Calculated properties

r2SCAN predicts that AgZn2BO4 (I-42m) (T/K = 600) has a lattice component of thermal conductivity (κl) of 3.0 W/m-K, an isotopically pure lattice thermal conductivity of 3.1 W/m-K, a lattice thermal conductivity κL for 100 nm grains of 2.5 W/m-K, a lattice contribution to the thermal diffusivity of 0.85 mm²/s, a volumetric heat capacity at constant volume of 3.59 MJ/(m³ K) and a heat-capacity-weighted anharmonic phonon linewidth as a percentage of frequency of 4.7.

r2SCAN predicts that LaOSe (Cmce) (T/K = 300) has an a-axis lattice thermal conductivity of 1.7 W/m-K, a lattice contribution to the b-axis thermal conductivity of 3.5 W/m-K and a κL along c of 3.4 W/m-K.

r2SCAN+rVV10 predicts that As2O3 (P2_1) (T/K = 300) has a lattice component of thermal conductivity (κl) of 1.4 W/m-K, an isotopically pure lattice thermal conductivity of 1.4 W/m-K, a lattice thermal conductivity κL for 100 nm grains of 1.3 W/m-K, a lattice contribution to the thermal diffusivity of 0.72 mm²/s, a volumetric heat capacity at constant volume of 1.98 MJ/(m³ K) and a heat-capacity-weighted anharmonic phonon linewidth as a percentage of frequency of 3.7.

r2SCAN gives Ba3CaSi2 (Ibam) (T/K = 300) an a-axis lattice thermal conductivity of 0.86 W/m-K, a lattice contribution to the b-axis thermal conductivity of 1.1 W/m-K and a κL along c of 1.5 W/m-K.

r2SCAN gives CdSiN2 (I-42d) (T/K = 300) a lattice component of thermal conductivity (κl) of 25 W/m-K, an isotopically pure lattice thermal conductivity of 26 W/m-K, a lattice thermal conductivity κL for 100 nm grains of 8.6 W/m-K, a lattice contribution to the thermal diffusivity of 11 mm²/s, a volumetric heat capacity at constant volume of 2.33 MJ/(m³ K) and a heat-capacity-weighted anharmonic phonon linewidth as a percentage of frequency of 0.85.

r2SCAN predicts that LiSrPO4 (P6_1) (T/K = 300) has a lattice component of thermal conductivity (κl) of 1.7 W/m-K, an isotopically pure lattice thermal conductivity of 1.7 W/m-K, a lattice thermal conductivity κL for 100 nm grains of 1.4 W/m-K, a lattice contribution to the thermal diffusivity of 0.76 mm²/s, a volumetric heat capacity at constant volume of 2.23 MJ/(m³ K) and a heat-capacity-weighted anharmonic phonon linewidth as a percentage of frequency of 3.1.

r2SCAN gives Pt2Al (Pnma) (T/K = 300) (remark: metallic, and in good metals electrons carry most of the heat; the lattice part leaves out scattering by electrons, so may be too high) an a-axis lattice thermal conductivity of 2.6 W/m-K, a lattice contribution to the b-axis thermal conductivity of 2.7 W/m-K and a κL along c of 2.0 W/m-K.

r2SCAN+U predicts that MgV5O12 (P1) (T/K = 300) has an a-axis lattice thermal conductivity of 2.8 W/m-K, a lattice contribution to the b-axis thermal conductivity of 1.9 W/m-K and a κL along c of 2.0 W/m-K.